Calculations on O₂ on pristine TiN(111) with an outermost Ti layer (coverage 1.08 per nm², reacted: split into 2 × O (on Ti), 1 O-O bond opened) with r2SCAN+rVV10 (remark: the slab's magnetism is unchecked; the slab's magnetism is probably much exaggerated) yield a nonlocal dispersion term of the adsorption energy of -0.16 eV.